Computed values

According to transition-state theory on r2SCAN+rVV10 (no better than guessing on published processes), the initial uptake of bis(ethylcyclopentadienyl)ruthenium after the inhibitor pivalic acid (100 Pa; a layer with a one-molecule gap in each cell wherever it stays) on clean TiN(100) vs. amorphous Si$_3$N$_4$ (4.3 NH$_2$/nm², 4.3 NH/nm²) (precursor partial pressure 10 Pa) (remark: this method missed its lab check on sticking probabilities; first steps on ideal surfaces, not a film's selectivity; one patch of a glass that a learned potential made; the slab has a lower form; this approach missed its lab check on selectivity; uptake on Si3N4 may be too high; uptake on TiN(100) may be too low) has a log10 of the uptake rate on TiN(100) over that on Si3N4 (150 °C) of -40.5, a log10 of the uptake rate on TiN(100) over that on Si3N4 (250 °C) of -32.6 and a log10 of the uptake rate on TiN(100) over that on Si3N4 (350 °C) of -27.3.